Calculated properties

compound  space group  case  method  minimum Mg–Mg separation [Å]
Au4MgIn7  Amm2  intermediate defect pair  r2SCAN meta-GGA  4.598